Calculated properties

GaCrTaC (space group P-3m1), Si_C (next to 6 Cr), 1 in 8 by r2SCAN => electron spin polarization in an energy window around EF 34.48 %, M_tot per cell 16.13 μ_B, highest spin moment of any atom 2.538 μ_B
Zn6Pt3Sr2, film with its surfaces parallel to the (10-10) planes, about 13 Å thick (on the ordered crystal's own axes), with Au for the outermost Pt by r2SCAN => workfunction 3.45 eV
W2NbC3 (space group P-6m2), S_C (next to 6 W), 1 in 12 by N12 => mean density of states in a window of roughly ±0.4 eV centred on EF 0.316 states/eV per atom
SrLi2AsH(100) (space group Cmcm), 8.4 Å film by LDA => calculated minimum direct band gap 1.418 eV
CaYTeSe (space group R3m) by PET-OMAD-S (machine-learned potential) => bulk modulus B0 55 GPa
Sc2Ag3 (space group I4/mmm), Cd substituting for Ag (next to 9 Ag and 5 Sc), 1 in 15 by r²SCAN+SOC (remark: doubtful: it includes the strain energy of another functional's geometry) => substitution energy E_sub 0.08 eV
dhcp iron monohydride (space group P63/mmc), Co_Fe (site 1 of 2), 6.25% Co by PBEsol => mean density of states in a window of roughly ±0.4 eV centred on EF 0.590 states/eV per atom, electron spin polarization in an energy window around EF -8.08 %, M_tot per cell 29.35 μ_B, highest spin moment of any atom 2.001 μ_B
Ir3TaLa2Si4 (space group P-4m2) by r²SCAN+SOC => mean density of states in a window of roughly ±0.4 eV centred on EF 0.530 states/eV per atom
Mo3WS6 (space group Pm) by PBEsol => mean density of states in a window of roughly ±0.4 eV centred on EF 0.394 states/eV per atom, mixing enthalpy with respect to P21/m Mo2S3 and P21/m W2S3 -7.149 meV per atom
HgCdMgS3(010) (space group Imm2), 8.2 Å film by MS-PBEl (remark: doubtful: it includes the strain energy of another functional's geometry) => γ_surf 0.31 J/m2
Y6NiBr10 (space group P-1) by PBEsol => calculated band-gap energy 0.32 eV
AuSrP(11-20) (space group P63/mmc), 4.3 Å film by HSE06 => ionisation energy 3.82 eV